Calculated properties

At the r²SCAN level, Mg migration by the vacancy mechanism in theta-TaN [P-6m2] (path: the lowest for long-range travel within one plane, on Ta's site, paired with a vacancy of Ta) (remark: not checked against measurements) shows a diffusion barrier of 3.34 eV, a migration volume ΔVm = ∂Em/∂P of 0.2 Å³, a slope of migration energy vs. tensile biaxial strain in the (001) plane of -32 meV/%, a lower limit over orientations of the slope of hopping barrier versus tensile strain, uniaxial loading along [100] of -41 meV/% and a maximum strain derivative of the migration barrier over orientations, uniaxial stress along [100] (tensile strain positive) of 39 meV/%. At the scalar-relativistic MP2 level, an isolated neutral Sr–Pd atom pair (lowest electronic state found, relative to the separated-atom limit) (remark: not checked against measurements) shows a pair potential V(r) at r = 1.8 Å of 1.879 eV, a pair potential V(r) at r = 2 Å of -0.875 eV and a pair potential V(r) at r = 2.2 Å of -1.810 eV.